Calculated properties

* trigonal GaLiS2 [P-3m1, #164]: PBE+D3(BJ) mean electron mass 0.41 m_e
* monoclinic ordered InSe0.625S0.375 [Cm, #8], 2D sheet, 1 monolayer: PBE+D3(BJ) mean electron mass 0.21 m_e
* Sn2GeS2Se4 [Cm]: PBE+D3(BJ) (remark: doubtful: the gap is so narrow that the bands may be inverted) mean electron mass 0.28 m_e
* rhombohedral SSe5Sn3 [R3, #146], 2D sheet, 1 monolayer: PBE+D3(BJ) mean electron mass 0.33 m_e
* HfZrP2Cl2 [Pm], sheet, 1 layer: LDA (remark: doubtful) mean electron mass 1.37 m_e
* Al8AsP7 [P3m1]: PBE+D3(BJ) mean electron mass 0.32 m_e
* orthorhombic GeS [Pnma], sheet, 2 layers: r2SCAN+rVV10 mean electron mass 1.26 m_e
* tetragonal Cl2ILi3 [I4/mmm, #139]: LAK mean electron mass 0.50 m_e
* triclinic Al3Ga5S4Se2Te2 [P1, #1]: LDA mean electron mass 0.74 m_e
* tetragonal Cs2I6PbSn [P4/mmm, #123]: r²SCAN mean electron mass 0.12 m_e
* monoclinic F2Fe2O8STe [C2, #5]: GGA-PBEsol (remark: not the ground state; doubtful) mean electron mass 2.94 m_e
* monoclinic HfS5SeSn2 [Cm, #8]: PBE+D3(BJ) mean electron mass 0.85 m_e
* monoclinic ordered ThSe0.5S2.5 [Pm, #6], 2D sheet, 1 monolayer: rVV10 mean electron mass 0.35 m_e
* Na2Li4CdCl8 [I4/mmm]: PBE+D3(BJ) mean electron mass 0.51 m_e
* Mo2Se3Te [Pmc21]: GGA-PBE (remark: doubtful) mean electron mass 0.52 m_e
* monoclinic IInTe [P21/c, #14], 2D sheet, 1 monolayer: PBE+D3(BJ) mean electron mass 1.40 m_e
* trigonal K3NaO8SeTe [P3m1, #156]: r²SCAN mean electron mass 0.66 m_e
* BN [P-6m2], sheet, 2 layers: rev-vdW-DF2 (remark: doubtful: two programs disagree under rev-vdW-DF2) mean electron mass 0.51 m_e
* alpha-quartz O2Si [P3221, #154]: MS2 mean electron mass 0.49 m_e; vs observed: O2Si (amorphous): electron mass 0.5 m_e (film, tunnelling effective mass, thermally grown thin oxide, Fowler-Nordheim tunnelling)
* monoclinic AsIn3P2 [Cc, #9]: r²SCAN mean electron mass 0.05 m_e
* BiSbSeTe2 [C2/m], sheet, 1 layer: rev-vdW-DF2 mean electron mass 0.09 m_e
* Tl2ZnI3Cl [P21]: GGA-PBE mean electron mass 0.62 m_e
* CsKAgInCl6 [F-43m]: WC mean electron mass 0.26 m_e
* monoclinic MgO3Sn2 [C2/m, #12]: PBE+D3(BJ) mean electron mass 0.50 m_e
* Ga2TeSe [P3m1]: PBE+D3(BJ) mean electron mass 0.09 m_e
* trigonal AsB6N3P2 [P31m, #157]: mBJ (remark: doubtful) mean electron mass 0.31 m_e
* monoclinic Bi2Sb2SeTe5 [Pm, #6], 2D sheet, 2-layer-thick film: GLLB-SC mean electron mass 0.11 m_e
* monoclinic InS [C2/m, #12], 2D sheet, 5-layer-thick film: LDA mean electron mass 0.29 m_e
* orthorhombic Be2Se3TeZn2 [Pmm2, #25]: PBE+D3(BJ) mean electron mass 0.17 m_e
* W2Mo3S3Se7 [Cm]: r2SCAN+D3(BJ) (remark: doubtful) mean electron mass 0.64 m_e
* Mo3S2SeTe3, 2D sheet: GGA-PBEsol (remark: doubtful) mean electron mass 0.66 m_e
* tetragonal Al2ClF5 [I4/mmm, #139]: vdW-DF-cx mean electron mass 0.48 m_e